When the (11-20) PbMn2Cl6 surface (space group P-31m) (9.7-Å-thick slab) is calculated with HSE06, the conduction band minimum below the vacuum level is 3.22 eV. When the point defect Pb_Sn in a sheet of Sn2HfF8 (on 1 of 8 sublattice sites) is calculated with PBEsol (remark: doubtful), the conduction band minimum below the vacuum level is 1.78 eV. When the point defect Cl_S (next to 2 Ac, 3 Na and 1 Y) in Na2AcYS4 (space group P2/m) (on 1 of 16 sublattice sites) is calculated with vdW-DF2, the theoretical largest energy gap near the Fermi level is 2.497 eV and the theoretical E_gap (HOMO-LUMO) is 0.000 eV. We ran PBEsol+DMFT on the (110) V2Au3 surface (space group P4/nmm) (4.6-Å-thick slab) (remark: not the ground state) and found that its max. long-lived d moment (PM state) is 2.797 μ_B and its maximum short-time (τ = 0) d-shell moment is 3.101 μ_B.